Calculated properties

Formula, Symmetry, Functional, Remark, Mixing enthalpy with respect to P-1 Rb3GaF6 and P-1 Cs3GaF6 [meV/atom]
triclinic CsRb2GaF6, "P-1, No. 2", HSE06, doubtful: it includes the strain energy of another functional's geometry, 16.84